DFT results

Sn6Ge [P21] by r2SCAN meta-GGA -> net moment 0.0 μB per atom